Ba3Se2Po [P-3m1] by DD-RSH-CAM -> calculated widest gap near the Fermi level 2.609 eV, calculated gap between filled and empty levels 2.609 eV
Sr₅Bi₂O₂ [P4/mmm], barium atom occupying a strontium lattice site (Ba(Sr)) (12-fold site), on 1 of 20 sublattice sites by PBEsol -> calculated widest gap near the Fermi level 0.476 eV, calculated gap between filled and empty levels 0.476 eV